Computed values

Task: estimate the PBEsol result for Ag(111) under 3% of biaxial tension.
Answer: electron work function 4.49 eV

Q: What does RPBE give for Ga-alloyed Ta(110), with a top-layer Ga fraction of 0.25 (remark: the added element's arrangement is assumed)?
A: The electron work function is 4.24 eV.

Q: What does PBEsol give for (0001) cleavage through a layer of substitutional Mo on Co sites in Co [P6$_{3}$/mmc, No. 194] (1 Mo per 4 primitive in-plane unit cells (planar density 4.78 × 10¹⁴ cm⁻²), electrically neutral cell, cleaved between layers initially 1.98 Å apart, Mo on the relaxed fracture surface)?
A: The electron work function (of the face with Mo) is 5.14 eV.

Task: estimate the r2SCAN+rVV10//rev-vdW-DF2 result for the (110) surface plane of ZrSi$_{2}$ (zirconium silicide) [Cmcm, No. 63] (outer planes as cut: Si/Si/Si/Si at depths of 0.0/0.7/1.1/1.8 Å, axes: 3.7 × 14.8 × 3.7 Å) (remark: not checked against measurements).
Answer: electron work function 4.99 eV
As measured, ZrSi2 (Cmcm) has a work function of 3.95 eV.

Q: What does r2SCAN+rVV10 on rescaled PBEsol geometries give for the (113) surface plane of CoSi$_{2}$ (cobalt silicide) (CaF₂ structure, non-reconstructed, cut off-axis from (111), complete Si–Co–Si sandwich atop each terrace, step-edge termination with the next-to-lowest PBEsol energy midway between the Si-rich and Co-rich limits, fewest neighbors on Si (5), no excess of either element) (remark: not checked against measurements)?
A: The electron work function is 5.03 eV.

Q: What does RPBE//rev-vdW-DF2 give for the (110) surface plane of Mo$_{5}$Si$_{3}$ (molybdenum silicide) [I4/mcm, No. 140] (outer planes as cut: Mo2/Si/Mo2/Si2 at depths of 0.0/0.9/1.0/2.1 Å, axes: 9.7 × 9.7 × 4.9 Å) (remark: not checked against measurements)?
A: The electron work function is 4.22 eV.

Q: What does RPBE give for the titanium (0001) surface?
A: The electron work function is 4.00 eV.

Q: What does r2SCAN give for the (110) surface of TiN [Fm-3m] (16.5 Å slab, relaxed in the 1×1 cell, cut between atomic planes 1.50 Å apart, with Ti and N outermost on both sides) (remark: r2SCAN probably overstates the clean faces' magnetism)?
A: The electron work function is 2.99 eV.
Experiment gives TiN (Fm-3m) a work function of 4.7 eV.